orthorhombic Ag2GeS2Se(110) surface [Cmc2_1, no. 36], 6.0 Å thick film / DFT-PBEsol / calculated electronic band gap 1.4 eV
tetragonal Y5CuIn4(110) surface [P4/mmm, no. 123], 9.9 Å thick film / DFT-r2SCAN / surface energy σ 1.0 J/m^2
trigonal TaSn4Se10 [P-3m1, no. 164] / r²SCAN+rVV10 (remark: doubtful: the cell's symmetry or starting geometry may have kept it from a lower structure) / density of states within about 0.4 eV of the Fermi energy 0.202 states/eV per atom
tetragonal B4PAsSb2 [I-42m, no. 121], neutral missing Sb atom, 32-atom simulation cell / MS0 / total magnetization of the cell 0.998 μ_B / largest on-site spin moment 0.100 μ_B
monoclinic W2Mo9 [C2/m, no. 12] / EAM (force field) (remark: without LO-TO splitting) / ω_max(Γ) 278 cm⁻¹
LaBiO2Br2 [P4mm] / GW (G0W0@r²SCAN) / median optical excitation energy 7.737 eV
scheelite-type YVO4(101) surface, 4.6 Å thick film / N12 / calculated min. direct gap 3.513 eV; vs observed: bulk YVO4 (I41/amd): band gap 3.8 eV
monoclinic Sc3Co2Si4 [C2/m, no. 12] / DFT-PBEsol / θ_D from the mean sound velocity 574.3 K
hexagonal Zr3PdNiCuAl3 [P-6, no. 174], neutral Ni antisite on the Zr site, 27-atom host supercell, chemical potentials taken from the elemental phases / rMS-RPBEl (remark: doubtful: it includes the strain energy of another functional's geometry) / defect formation enthalpy ΔH_f 2.0 eV
Ga4AsSb3 [P-4m2], Si substituting for Ga (next to 2 As and 2 Sb), 1 in 16 / MACE-MPA-0 (machine-learned potential) / substitution energy 0.9 eV
ZrRhAg2 [I4/mmm] / SevenNet-0 (machine-learned potential) / bulk modulus K 148 GPa
chalcopyrite CuAlSe2, substitutional Bi on the Al site, 1 in every 8 substituted / r²SCAN+rVV10 / calculated largest eigenvalue gap in the neighborhood of the Fermi level 1.425 eV / calculated HOMO-LUMO gap 1.425 eV; vs observed: undoped CuAlSe2 (chalcopyrite, I-42d): band gap 2.67 eV
tetragonal La3AuGa2(110) surface [P4/mmm, no. 123], 10.6 Å thick film / DFT-PBEsol / calculated electronic band gap 0.0 eV
monoclinic ordered Hf0.75Ti0.25S0.5Se1.5 [C2, no. 5], 2D form, 1L / rev-vdW-DF2 / calculated min. direct gap 0.324 eV
Hf6CN5 [R-3], neutral C vacancy, 48-atom cell / DFT-HSE06 / density of states within about 0.4 eV of the Fermi energy 0.206 states/eV per atom
triclinic ordered La2YP0.5Sb2.5 [P-1, no. 2] / DFT-r2SCAN / theoretical density 5.903 g/cc / average nearest-neighbor distance ⟨d_NN⟩ 3.088 Å / unit-cell edge length a 7.787 Å / lattice constant b 7.787 Å / lattice constant c 7.794 Å / mean bond length at the La site for 6-fold coordination 3.210 Å
tetragonal MnFe2ZnN [P4/mmm, no. 123] / DFT (LDA) / density of states within about 0.4 eV of the Fermi energy 1.109 states/eV per atom / spin polarisation in the vicinity of the Fermi level -18.52 % / largest on-site spin moment 2.421 μ_B
YPd2Sn, (110)-oriented film, t ≈ 7 Å, outermost Pd atoms replaced with Au / DFT (LDA) / density of states within about 0.2 eV of the Fermi energy 0.449 states/eV per atom
tetragonal ordered Mg0.75Cd0.25Te [P-4m2, no. 115], substitutional Bi on the Te site (next to 2 Cd and 2 Mg), 1 in every 16 substituted / TASK (remark: doubtful) / total magnetization of the cell 0.341 μ_B / largest on-site spin moment 0.118 μ_B
6R-TaS2, substitutional Te on the Ta site (site 2 of 2), 1 in every 8 substituted / PET-OMAD-S (machine-learned potential) (remark: doubtful: it includes the strain energy of another functional's geometry) / substitution energy 4.9 eV
orthorhombic Au5Ag3In6Sn2 [Pmm2, no. 25], neutral Sn antisite on the In site (site 1 of 4), 32-atom host supercell, chemical potentials taken from the elemental phases / DFT (LDA) (remark: doubtful: it includes the strain energy of another functional's geometry) / defect formation enthalpy ΔH_f 0.0 eV
Cd2HgZn3Se6 [P3m1], neutral Zn interstitial, 36-atom cell / DFT-r2SCAN / calculated HOMO-LUMO gap 0.154 eV
Sr2PdZn [R3m], neutral Pd-on-Zn antisite, 28-atom cell / r²SCAN+D3(BJ)-ATM / density of states within about 0.4 eV of the Fermi energy 0.579 states/eV per atom
trigonal ordered Ga0.5Al0.5Te0.5Se0.5 [P3m1, no. 156], neutral missing Al atom (site 3 of 4), 48-atom simulation cell / HSE06+D3(BJ) / calculated HOMO-LUMO gap 0.000 eV / largest on-site spin moment 0.092 μ_B
trigonal Na3Ba3PBi2 [P31m, no. 157], neutral missing Bi atom, 27-atom simulation cell / DD-r²SCANH / calculated largest eigenvalue gap in the neighborhood of the Fermi level 0.561 eV / largest on-site spin moment 0.020 μ_B
tetragonal TiRu5Si4(101) surface [P4/mmm, no. 123], 11.5 Å thick film / HISS / work function φ 4.1 eV
rhombohedral LaAlO3 [R-3c, no. 167], substitutional Pd on the Al site, 1 in every 8 substituted / r²SCAN+rVV10 / total magnetization of the cell 1 μ_B / largest on-site spin moment 0.648 μ_B
ScBiS2 [C2/c], (010) surface, 3.6 Å film / r²SCAN+SOC / electron affinity 4.7 eV
rhombohedral Co3GaAl3 [R-3m, no. 166], substitutional Pb on the Ga site, 1 in every 4 substituted / DFT-HSE06 (remark: doubtful: it includes the strain energy of another functional's geometry) / substitution energy 2.0 eV
rhombohedral Rb2AuCl [R-3m, no. 166], substitutional Br on the Cl site, 1 in every 7 substituted / DFT-HSE06 / calculated largest eigenvalue gap in the neighborhood of the Fermi level 3.152 eV / calculated HOMO-LUMO gap 3.152 eV
tetragonal YbCr2Si2(100) surface [I4/mmm, no. 139], 7.4 Å thick film / DFT-PBEsol (remark: doubtful) / surface energy σ 2.1 J/m^2
ZnTaVO6 [Cm] / PET-OMat-S (machine-learned potential) / highest Γ-point phonon frequency of the simulation cell 918.0 cm⁻¹